First-principles data

| Crystal | Case | Theory | Remark | Quadrupole coupling C_Q of ¹¹⁵In [MHz] | Field-gradient asymmetry η |
|---|---|---|---|---|---|
| InGaZnO₄ (amorphous, quench rate = 270 K/ps) | In atom (neighbours O at 2.05, 2.10, 2.14, 2.16, 2.41 and 2.60 Å; nearest metal Zn at 2.91 Å; 3.26 Å from the defect) at interstitial H (charge +1; as a hydroxyl; nearest metals Zn at 2.3 Å, In at 2.5 Å, Zn at 2.8 Å, In at 2.9 Å and Zn at 3.1 Å) | HSE06 on r2SCAN geometries | such values missed their lab check, which had only other elements; a learned potential made the glass | -147 | 0.42 |